Simulation summary

r2SCAN + Boltzmann transport with a constant mean free path predicts that NiBe (space group Pm-3m) (r2SCAN structure) (remark: this method missed its lab check; the lattice has imaginary phonons at 295 K in one or more functionals; the mean Hall coefficient's sign depends on the scattering that is assumed) has a 295 K ordinary Hall coeff. (low field, − for electrons, + for holes) of -0.772 ×10⁻¹⁰ m³/C.
r2SCAN+SOC + Boltzmann transport with a constant mean free path predicts that epsilon-Sn₂Au (r2SCAN structure, axes a < b < c) (remark: the same calculation in r2SCAN missed its lab check; the mean Hall coefficient's sign depends on the scattering that is assumed) has an initial slope dρ_H/dB of the ordinary Hall resistivity for B ∥ a at 295 K (negative if electron-like) of 11.6 ×10⁻¹⁰ m³/C, an ordinary R_H at 295 K (H ∥ b, low-field limit, negative if electron-like) of 4.27 ×10⁻¹⁰ m³/C, a 295 K low-field ordinary Hall coefficient (B along c, electrons negative, holes positive) of -10.1 ×10⁻¹⁰ m³/C and an orientation-averaged normal Hall coefficient at 295 K (low field, negative for n-type conduction) of 1.92 ×10⁻¹⁰ m³/C.
PBEsol + Boltzmann transport with a constant relaxation time predicts that Au₅Rb (space group P6/mmm) (r2SCAN structure) (remark: the same calculation in r2SCAN missed its lab check on Hall coefficients for a constant mean free path; a component's sign depends on the scattering that is assumed) has an initial slope dρ_H/dB of the ordinary Hall resistivity for B ∥ a at 295 K (negative if electron-like) of 0.986 ×10⁻¹⁰ m³/C, a 295 K low-field ordinary Hall coefficient (B along c, electrons negative, holes positive) of -2.09 ×10⁻¹⁰ m³/C and an orientation-averaged normal Hall coefficient at 295 K (low field, negative for n-type conduction) of -0.039 ×10⁻¹⁰ m³/C.
PBEsol + Boltzmann transport with a constant mean free path predicts that SrRh2P2 (space group I4/mmm) (r2SCAN structure) (remark: the same calculation in r2SCAN missed its lab check; the mean Hall coefficient's sign depends on the scattering that is assumed) has an initial slope dρ_H/dB of the ordinary Hall resistivity for B ∥ a at 295 K (negative if electron-like) of -0.510 ×10⁻¹⁰ m³/C, a 295 K low-field ordinary Hall coefficient (B along c, electrons negative, holes positive) of -1.47 ×10⁻¹⁰ m³/C and an orientation-averaged normal Hall coefficient at 295 K (low field, negative for n-type conduction) of -0.831 ×10⁻¹⁰ m³/C.
r2SCAN+SOC + Boltzmann transport with a constant mean free path gives Heusler InAg₂Li (r2SCAN structure) (remark: the same calculation in r2SCAN missed its lab check) a 295 K ordinary Hall coeff. (low field, − for electrons, + for holes) of 0.648 ×10⁻¹⁰ m³/C.
LAK + Boltzmann transport with a constant mean free path gives SrAs₃ (space group C2/m) (r2SCAN structure, axes c < b < a) (remark: the same calculation in r2SCAN missed its lab check; without dispersion, so weakly bound layers or chains may lie too far apart; its Fermi surface is small, so slight doping could change this greatly; the mean Hall coefficient's sign depends on the scattering that is assumed; so anisotropic that a polycrystal's value can lie far from the mean) an orientation-averaged normal Hall coefficient at 295 K (low field, negative for n-type conduction) of -604 ×10⁻¹⁰ m³/C.
PBEsol + Boltzmann transport with a constant relaxation time gives D019 Al3Y (space group P63/mmc) (r2SCAN structure) (remark: the same calculation in r2SCAN missed its lab check on Hall coefficients for a constant mean free path; so anisotropic that a polycrystal's value can lie far from the mean) an initial slope dρ_H/dB of the ordinary Hall resistivity for B ∥ a at 295 K (negative if electron-like) of 4.32 ×10⁻¹⁰ m³/C, a 295 K low-field ordinary Hall coefficient (B along c, electrons negative, holes positive) of 1.28 ×10⁻¹⁰ m³/C and an orientation-averaged normal Hall coefficient at 295 K (low field, negative for n-type conduction) of 3.31 ×10⁻¹⁰ m³/C.
PBEsol + Boltzmann transport with a constant mean free path predicts that TaMoN (space group P4/nmm) (r2SCAN structure) (remark: the same calculation in r2SCAN missed its lab check; the lattice has imaginary phonons at 295 K in one or more functionals; so anisotropic that a polycrystal's value can lie far from the mean) has an initial slope dρ_H/dB of the ordinary Hall resistivity for B ∥ a at 295 K (negative if electron-like) of -3.50 ×10⁻¹⁰ m³/C, a 295 K low-field ordinary Hall coefficient (B along c, electrons negative, holes positive) of -1.42 ×10⁻¹⁰ m³/C and an orientation-averaged normal Hall coefficient at 295 K (low field, negative for n-type conduction) of -2.81 ×10⁻¹⁰ m³/C.
HSE06 + Boltzmann transport with a constant relaxation time gives NbHg₃F₆ (space group P3̄1m) (r2SCAN structure) (remark: the same calculation in r2SCAN missed its lab check on Hall coefficients for a constant mean free path; without dispersion, so weakly bound layers or chains may lie too far apart; the mean Hall coefficient's sign depends on the scattering that is assumed; may not be converged; so anisotropic that a polycrystal's value can lie far from the mean; numerically unsure, as it hardly conducts in one direction) an initial slope dρ_H/dB of the ordinary Hall resistivity for B ∥ a at 295 K (negative if electron-like) of 7.12 ×10⁻¹⁰ m³/C, a 295 K low-field ordinary Hall coefficient (B along c, electrons negative, holes positive) of -2.08 ×10⁻¹⁰ m³/C and an orientation-averaged normal Hall coefficient at 295 K (low field, negative for n-type conduction) of 4.05 ×10⁻¹⁰ m³/C.
r2SCAN+SOC + Boltzmann transport with a constant mean free path predicts that In₅IrLa (space group P4/mmm) (r2SCAN structure) (remark: the same calculation in r2SCAN missed its lab check) has an initial slope dρ_H/dB of the ordinary Hall resistivity for B ∥ a at 295 K (negative if electron-like) of 1.59 ×10⁻¹⁰ m³/C, a 295 K low-field ordinary Hall coefficient (B along c, electrons negative, holes positive) of -5.43 ×10⁻¹⁰ m³/C and an orientation-averaged normal Hall coefficient at 295 K (low field, negative for n-type conduction) of -0.750 ×10⁻¹⁰ m³/C.
r2SCAN+SOC + Boltzmann transport with a constant mean free path gives Y₃Ge₄ (space group Cmcm) (r2SCAN structure, axes a < b < c) (remark: the same calculation in r2SCAN missed its lab check) an initial slope dρ_H/dB of the ordinary Hall resistivity for B ∥ a at 295 K (negative if electron-like) of 2.07 ×10⁻¹⁰ m³/C, an ordinary R_H at 295 K (H ∥ b, low-field limit, negative if electron-like) of 11.8 ×10⁻¹⁰ m³/C, a 295 K low-field ordinary Hall coefficient (B along c, electrons negative, holes positive) of 6.82 ×10⁻¹⁰ m³/C and an orientation-averaged normal Hall coefficient at 295 K (low field, negative for n-type conduction) of 6.89 ×10⁻¹⁰ m³/C.
r2SCAN+SOC + Boltzmann transport with a constant relaxation time gives Ru₄LaB₄ (space group P4₂/n) (r2SCAN structure) (remark: the same calculation in r2SCAN missed its lab check on Hall coefficients for a constant mean free path) an initial slope dρ_H/dB of the ordinary Hall resistivity for B ∥ a at 295 K (negative if electron-like) of 10.1 ×10⁻¹⁰ m³/C, a 295 K low-field ordinary Hall coefficient (B along c, electrons negative, holes positive) of 2.07 ×10⁻¹⁰ m³/C and an orientation-averaged normal Hall coefficient at 295 K (low field, negative for n-type conduction) of 7.41 ×10⁻¹⁰ m³/C.
LAK + Boltzmann transport with a constant relaxation time gives Pb₃Sr₂ (space group P4/mbm) (r2SCAN structure) (remark: the same calculation in r2SCAN missed its lab check on Hall coefficients for a constant mean free path) an initial slope dρ_H/dB of the ordinary Hall resistivity for B ∥ a at 295 K (negative if electron-like) of 0.358 ×10⁻¹⁰ m³/C, a 295 K low-field ordinary Hall coefficient (B along c, electrons negative, holes positive) of 11.8 ×10⁻¹⁰ m³/C and an orientation-averaged normal Hall coefficient at 295 K (low field, negative for n-type conduction) of 4.16 ×10⁻¹⁰ m³/C.
PBEsol + Boltzmann transport with a constant mean free path predicts that Pd₅La₃Si (space group Imma) (r2SCAN structure, axes a < c < b) (remark: the same calculation in r2SCAN missed its lab check) has an initial slope dρ_H/dB of the ordinary Hall resistivity for B ∥ a at 295 K (negative if electron-like) of -1.32 ×10⁻¹⁰ m³/C, an ordinary R_H at 295 K (H ∥ b, low-field limit, negative if electron-like) of -3.52 ×10⁻¹⁰ m³/C, a 295 K low-field ordinary Hall coefficient (B along c, electrons negative, holes positive) of -2.61 ×10⁻¹⁰ m³/C and an orientation-averaged normal Hall coefficient at 295 K (low field, negative for n-type conduction) of -2.49 ×10⁻¹⁰ m³/C.
r2SCAN+SOC + Boltzmann transport with a constant mean free path gives AlZr₂ (space group I4/mcm) (r2SCAN structure) (remark: the same calculation in r2SCAN missed its lab check) an initial slope dρ_H/dB of the ordinary Hall resistivity for B ∥ a at 295 K (negative if electron-like) of 0.651 ×10⁻¹⁰ m³/C, a 295 K low-field ordinary Hall coefficient (B along c, electrons negative, holes positive) of 3.38 ×10⁻¹⁰ m³/C and an orientation-averaged normal Hall coefficient at 295 K (low field, negative for n-type conduction) of 1.56 ×10⁻¹⁰ m³/C.
PBEsol + Boltzmann transport with a constant mean free path predicts that NaCl-type LaS (r2SCAN structure) (remark: the same calculation in r2SCAN missed its lab check; without dispersion, so weakly bound layers or chains may lie too far apart) has a 295 K ordinary Hall coeff. (low field, − for electrons, + for holes) of -2.72 ×10⁻¹⁰ m³/C.
r2SCAN + Boltzmann transport with a constant relaxation time predicts that Sn₁₃Ni₄Ca₇ (space group P4/m) (r2SCAN structure) (remark: this method missed its lab check on Hall coefficients for a constant mean free path; so anisotropic that a polycrystal's value can lie far from the mean) has an initial slope dρ_H/dB of the ordinary Hall resistivity for B ∥ a at 295 K (negative if electron-like) of 5.48 ×10⁻¹⁰ m³/C, a 295 K low-field ordinary Hall coefficient (B along c, electrons negative, holes positive) of 23.5 ×10⁻¹⁰ m³/C and an orientation-averaged normal Hall coefficient at 295 K (low field, negative for n-type conduction) of 11.5 ×10⁻¹⁰ m³/C.
r2SCAN+SOC + Boltzmann transport with a constant mean free path predicts that SnRhHf (space group P6̄2m) (r2SCAN structure) (remark: the same calculation in r2SCAN missed its lab check; so anisotropic that a polycrystal's value can lie far from the mean; numerically unsure, as it hardly conducts in one direction) has an initial slope dρ_H/dB of the ordinary Hall resistivity for B ∥ a at 295 K (negative if electron-like) of 5.15 ×10⁻¹⁰ m³/C, a 295 K low-field ordinary Hall coefficient (B along c, electrons negative, holes positive) of -141 ×10⁻¹⁰ m³/C and an orientation-averaged normal Hall coefficient at 295 K (low field, negative for n-type conduction) of -43.5 ×10⁻¹⁰ m³/C.
LAK + Boltzmann transport with a constant mean free path predicts that NiNbAs (space group Pnma) (r2SCAN structure, axes b < a < c) (remark: the same calculation in r2SCAN missed its lab check) has an initial slope dρ_H/dB of the ordinary Hall resistivity for B ∥ a at 295 K (negative if electron-like) of 27.2 ×10⁻¹⁰ m³/C, an ordinary R_H at 295 K (H ∥ b, low-field limit, negative if electron-like) of 35.9 ×10⁻¹⁰ m³/C, a 295 K low-field ordinary Hall coefficient (B along c, electrons negative, holes positive) of -11.4 ×10⁻¹⁰ m³/C and an orientation-averaged normal Hall coefficient at 295 K (low field, negative for n-type conduction) of 17.3 ×10⁻¹⁰ m³/C.
HSE06 + Boltzmann transport with a constant relaxation time predicts that La₄B₂CI₅ (space group C2/m) (r2SCAN structure, axes b < c < a) (remark: the same calculation in r2SCAN missed its lab check on Hall coefficients for a constant mean free path; without dispersion, so weakly bound layers or chains may lie too far apart; a component's sign depends on the scattering that is assumed; so anisotropic that a polycrystal's value can lie far from the mean; numerically unsure, as it hardly conducts in one direction) has an orientation-averaged normal Hall coefficient at 295 K (low field, negative for n-type conduction) of -198 ×10⁻¹⁰ m³/C.
PBEsol + Boltzmann transport with a constant relaxation time predicts that BeZrSi (space group P6₃/mmc) (r2SCAN structure) (remark: the same calculation in r2SCAN missed its lab check on Hall coefficients for a constant mean free path) has an initial slope dρ_H/dB of the ordinary Hall resistivity for B ∥ a at 295 K (negative if electron-like) of -18.1 ×10⁻¹⁰ m³/C, a 295 K low-field ordinary Hall coefficient (B along c, electrons negative, holes positive) of -40.5 ×10⁻¹⁰ m³/C and an orientation-averaged normal Hall coefficient at 295 K (low field, negative for n-type conduction) of -25.6 ×10⁻¹⁰ m³/C.
LAK + Boltzmann transport with a constant relaxation time predicts that Nb5Ga3 (space group I4/mcm) (r2SCAN structure) (remark: the same calculation in r2SCAN missed its lab check on Hall coefficients for a constant mean free path; a component's sign depends on the scattering that is assumed; may not be converged; so anisotropic that a polycrystal's value can lie far from the mean) has an initial slope dρ_H/dB of the ordinary Hall resistivity for B ∥ a at 295 K (negative if electron-like) of 3.39 ×10⁻¹⁰ m³/C, a 295 K low-field ordinary Hall coefficient (B along c, electrons negative, holes positive) of 2.87 ×10⁻¹⁰ m³/C and an orientation-averaged normal Hall coefficient at 295 K (low field, negative for n-type conduction) of 3.22 ×10⁻¹⁰ m³/C.
HSE06 + Boltzmann transport with a constant relaxation time predicts that Mo (space group Im-3m) (r2SCAN structure) (remark: the same calculation in r2SCAN missed its lab check on Hall coefficients for a constant mean free path; the mean Hall coefficient's sign depends on the scattering that is assumed) has a 295 K ordinary Hall coeff. (low field, − for electrons, + for holes) of 0.754 ×10⁻¹⁰ m³/C.
HSE06 + Boltzmann transport with a constant mean free path predicts that Ni₁₂Lu₂As₇ (space group P6̄) (r2SCAN structure) (remark: the same calculation in r2SCAN missed its lab check; so anisotropic that a polycrystal's value can lie far from the mean) has an initial slope dρ_H/dB of the ordinary Hall resistivity for B ∥ a at 295 K (negative if electron-like) of 6.57 ×10⁻¹⁰ m³/C, a 295 K low-field ordinary Hall coefficient (B along c, electrons negative, holes positive) of 8.45 ×10⁻¹⁰ m³/C and an orientation-averaged normal Hall coefficient at 295 K (low field, negative for n-type conduction) of 7.20 ×10⁻¹⁰ m³/C.
r2SCAN + Boltzmann transport with a constant relaxation time predicts that Pb₃Ba (space group R3̄m) (r2SCAN structure) (remark: this method missed its lab check on Hall coefficients for a constant mean free path; so anisotropic that a polycrystal's value can lie far from the mean) has an initial slope dρ_H/dB of the ordinary Hall resistivity for B ∥ a at 295 K (negative if electron-like) of 2.56 ×10⁻¹⁰ m³/C, a 295 K low-field ordinary Hall coefficient (B along c, electrons negative, holes positive) of 1.46 ×10⁻¹⁰ m³/C and an orientation-averaged normal Hall coefficient at 295 K (low field, negative for n-type conduction) of 2.19 ×10⁻¹⁰ m³/C.
r2SCAN + Boltzmann transport with a constant mean free path gives Ir3Si (space group I4/mcm) (r2SCAN structure) (remark: this method missed its lab check; the mean Hall coefficient's sign depends on the scattering that is assumed; the bands' parts of the mean Hall coefficient nearly cancel, so unequal scattering could change even its sign) an initial slope dρ_H/dB of the ordinary Hall resistivity for B ∥ a at 295 K (negative if electron-like) of 1.05 ×10⁻¹⁰ m³/C, a 295 K low-field ordinary Hall coefficient (B along c, electrons negative, holes positive) of 2.49 ×10⁻¹⁰ m³/C and an orientation-averaged normal Hall coefficient at 295 K (low field, negative for n-type conduction) of 1.53 ×10⁻¹⁰ m³/C.
r2SCAN+SOC + Boltzmann transport with a constant relaxation time predicts that Sn₅La₃ (space group Cmcm) (r2SCAN structure, axes b < a < c) (remark: the same calculation in r2SCAN missed its lab check on Hall coefficients for a constant mean free path) has an initial slope dρ_H/dB of the ordinary Hall resistivity for B ∥ a at 295 K (negative if electron-like) of -8.47 ×10⁻¹⁰ m³/C, an ordinary R_H at 295 K (H ∥ b, low-field limit, negative if electron-like) of -11.0 ×10⁻¹⁰ m³/C, a 295 K low-field ordinary Hall coefficient (B along c, electrons negative, holes positive) of -4.83 ×10⁻¹⁰ m³/C and an orientation-averaged normal Hall coefficient at 295 K (low field, negative for n-type conduction) of -8.10 ×10⁻¹⁰ m³/C.
HSE06 + Boltzmann transport with a constant mean free path predicts that LuCuSi (space group P63/mmc) (r2SCAN structure) (remark: the same calculation in r2SCAN missed its lab check; the mean Hall coefficient's sign depends on the scattering that is assumed) has an initial slope dρ_H/dB of the ordinary Hall resistivity for B ∥ a at 295 K (negative if electron-like) of 0.779 ×10⁻¹⁰ m³/C, a 295 K low-field ordinary Hall coefficient (B along c, electrons negative, holes positive) of -6.76 ×10⁻¹⁰ m³/C and an orientation-averaged normal Hall coefficient at 295 K (low field, negative for n-type conduction) of -1.74 ×10⁻¹⁰ m³/C.
HSE06 + Boltzmann transport with a constant relaxation time gives In₁₁Ni₆La₅ (space group Cmmm) (r2SCAN structure, axes c < a < b) (remark: the same calculation in r2SCAN missed its lab check on Hall coefficients for a constant mean free path; so anisotropic that a polycrystal's value can lie far from the mean) an initial slope dρ_H/dB of the ordinary Hall resistivity for B ∥ a at 295 K (negative if electron-like) of -1.08 ×10⁻¹⁰ m³/C, an ordinary R_H at 295 K (H ∥ b, low-field limit, negative if electron-like) of 16.7 ×10⁻¹⁰ m³/C, a 295 K low-field ordinary Hall coefficient (B along c, electrons negative, holes positive) of -12.0 ×10⁻¹⁰ m³/C and an orientation-averaged normal Hall coefficient at 295 K (low field, negative for n-type conduction) of 1.21 ×10⁻¹⁰ m³/C.
LAK + Boltzmann transport with a constant mean free path gives CuLaGe₂ (space group Cmcm) (r2SCAN structure, axes c < a < b) (remark: the same calculation in r2SCAN missed its lab check; the mean Hall coefficient's sign depends on the scattering that is assumed; so anisotropic that a polycrystal's value can lie far from the mean) an initial slope dρ_H/dB of the ordinary Hall resistivity for B ∥ a at 295 K (negative if electron-like) of 1.16 ×10⁻¹⁰ m³/C, an ordinary R_H at 295 K (H ∥ b, low-field limit, negative if electron-like) of -1.75 ×10⁻¹⁰ m³/C, a 295 K low-field ordinary Hall coefficient (B along c, electrons negative, holes positive) of -0.499 ×10⁻¹⁰ m³/C and an orientation-averaged normal Hall coefficient at 295 K (low field, negative for n-type conduction) of -0.365 ×10⁻¹⁰ m³/C.
LAK + Boltzmann transport with a constant relaxation time gives AlB2-type TaB₂ (r2SCAN structure) (remark: the same calculation in r2SCAN missed its lab check on Hall coefficients for a constant mean free path) an initial slope dρ_H/dB of the ordinary Hall resistivity for B ∥ a at 295 K (negative if electron-like) of -1.13 ×10⁻¹⁰ m³/C, a 295 K low-field ordinary Hall coefficient (B along c, electrons negative, holes positive) of -1.02 ×10⁻¹⁰ m³/C and an orientation-averaged normal Hall coefficient at 295 K (low field, negative for n-type conduction) of -1.10 ×10⁻¹⁰ m³/C.
r2SCAN+SOC + Boltzmann transport with a constant mean free path predicts that Pd₂Zr (space group I4/mmm) (r2SCAN structure) (remark: the same calculation in r2SCAN missed its lab check; the lattice has imaginary phonons at 295 K in one or more functionals; the mean Hall coefficient's sign depends on the scattering that is assumed; so anisotropic that a polycrystal's value can lie far from the mean) has an initial slope dρ_H/dB of the ordinary Hall resistivity for B ∥ a at 295 K (negative if electron-like) of -1.18 ×10⁻¹⁰ m³/C, a 295 K low-field ordinary Hall coefficient (B along c, electrons negative, holes positive) of 2.64 ×10⁻¹⁰ m³/C and an orientation-averaged normal Hall coefficient at 295 K (low field, negative for n-type conduction) of 0.095 ×10⁻¹⁰ m³/C.